DFT results

Crystal, System, Method, Remark, Base-10 logarithm of the uptake rate on Ru(0001) relative to SiOCH at 150 °C
"adsorbate-free Ru(0001) against model SiOCH (methylated a-SiO₂, 2.8 Si-bound CH₃ and 1.4 OH per square nanometre)", "initial uptake of tricarbonyl(2,3-dimethylbutadiene)ruthenium after the inhibitor bis(dimethylamino)dimethylsilane (100 Pa; a layer with a one-molecule gap in each cell wherever it stays, which leaves SiOCH with none), at 10 Pa precursor", transition-state theory on optB88-vdW//r2SCAN+rVV10 (no better than guessing on published processes), "r2SCAN+rVV10 missed its lab check on sticking probabilities; first steps on ideal surfaces, not a film's selectivity; one patch of a glass that a learned potential made; the slab may have a lower form; this approach missed its lab check on selectivity; uptake on Ru(0001) may be too high; uptake on SiOCH may be too low", 10.5